Simulation summary

Calculations on the oxidation of SiH(GeH$_{3}$)$_{2}$-H (a cluster analogue of SiGe) at its Si-H bond by ethaneperoxoic acid in aqueous media (microsolvated by 3 additional waters, 1 mol/L etchant, concerted oxidation) with ωB97M-V/C-PCM//B3LYP-D4 (remark: this method missed its lab check; probably too high, as this functional overestimates saddles with a long O-O bond) yield a Gibbs free energy of activation relative to the separated reactants at 25 °C (Si–O and H–O forming, Si–H and O–O breaking, 2 H transferred) of 158.4 kJ/mol. With transition-state theory on HSE06-D3(BJ)//r2SCAN+rVV10, we obtain for the reaction N-H* + TiBr4 → N-TiBr3* + HBr on amorphous Si3N4 with 4.3 NH2 and 4.3 NH per nm² (1.16 nm² cell, gas at 10 Pa) (remark: r2SCAN+rVV10 missed its lab check on sticking probabilities; includes a surface proton's move; its edge-sharing tetrahedra may be unusually reactive; one patch of a glass that a learned potential made; the adsorbed by-product has given its proton to another atom; the saddle may be that of another motion; the slab has a lower form) a log10 of the site-normalised net rate (s⁻¹) at 150 °C, parallel reactions not considered of -2.6, a log10 of the site-normalised net rate (s⁻¹) at 250 °C, parallel reactions not considered of 0.4, a log10 of the site-normalised net rate (s⁻¹) at 350 °C, parallel reactions not considered of 2.4 and a log10 of the site-normalised net rate (s⁻¹) at 450 °C, parallel reactions not considered of 3.6. Calculations on AlHCl adsorbed on an aluminum-terminated γ-TiAl(110) slab with r2SCAN+rVV10//rev-vdW-DF2 (remark: the same calculation in rev-vdW-DF2 missed its lab check; some starts fell apart, so it may be short-lived; the slab's lower magnetic state isn't used) yield a formation energy relative to Al(s) and HCl(g) of -2.15 eV. Calculations on S substituting for Mo at the coincidence interface of tetragonal MoSi2(110) with Ti-terminated TiN(111) (one solute atom per 0.71 nm², matched at 4:9 surface cells, rotated by 0.1°, TiN strained by 0.9% and 0.6%) with DFT (r2SCAN) (remark: not checked against measurements; an idealized interface, with no sites tried inside the TiN) yield an impurity segregation energy at the most favourable site with respect to a substitutional lattice site in bulk MoSi$_{2}$ (negative = exothermic) of -3.52 eV. Calculations on the reaction O-H* + Hf(OtBu)4 → O-Hf(OtBu)3* + tBuOH (Hf(OtBu)4 = tetrakis(tert-butoxo)hafnium) at a full inhibitor layer of butylphosphonic acid (bound by BuPO3H2 + OH* → PC4H10O3* + H2O; 3.3 per nm²), less one molecule per cell, on a-HfO$_{2}$ (6.7 OH/nm²) (1.19 nm² supercell, gas pressure 10 Pa) with transition-state theory on r2SCAN+rVV10 (remark: not checked against measurements; a surface atom is drawn up, over an unknown barrier; an unconfirmed saddle; crowded by its periodic images; one patch of a glass that a learned potential made; with estimated vibrations) yield an Arrhenius activation energy of the reaction from the adsorbed state at 250 °C of 0.90 eV, a log10 of the frequency factor for reaction of the adsorbed molecule in s⁻¹ at 250 °C of 12.3 and a base-10 logarithm of the unimolecular rate constant from the adsorbed state in s⁻¹ at 250 °C of 3.6. Calculations on t-phase Hf$_{0.5}$Zr$_{0.5}$O$_{2}$ (P42/nmc) with 18.8% Y (cation-site basis) and 4.69% compensating O vacancies (O-site basis) (zero pressure, one Hf$_{13}$Zr$_{13}$Y$_{6}$O$_{61}$ SQS) with r2SCAN+rVV10 (remark: the tetragonal cell is distorted, and is tetragonal only on average; nearer to cubic than to tetragonal) yield a shortest lattice parameter of the pseudocubic cell of 5.125 angstrom, an intermediate-length cell edge in the pseudocubic setting of 5.135 angstrom and a longest edge of the pseudocubic cell of 5.136 angstrom. Calculations on gaseous GeCpMe3⁻ (doublet, in loosely held pieces, anion of: (cyclopentadienyl)trimethylgermane) with ωB97X-D3(BJ) (remark: the ion is at best metastable) yield a ZPE of 5.167 eV. Calculations on a Mo atom (in C10H23MoN3; bonded to 3 N, and to O of the surface) of the adsorbed product of the step O-Mo(NtBu)2(NMe2)* + O → O-Mo(NtBu)2(NMeCH2)* + OH (earlier: Mo(NtBu)2(NMe2)2 binds at O-H and loses NMe2 as HNMe2) on low-cristobalite SiO$_{2}$ (101) facet terminated by single silanols at 4.9/nm² (at a coverage of 0.61/nm²) with HSE06 ΔSCF on r2SCAN+rVV10 geometries (remark: its lab check passed, but had no case like this; its calibration, in a metal, may not carry over; the product may have lower forms; about the mean of a spin-split line; less sure for a transition metal in a compound) yield a Mo 3d5/2 binding energy (referenced to the vacuum level of the adsorbate-free surface, calibrated to one measured line) of 235.97 eV.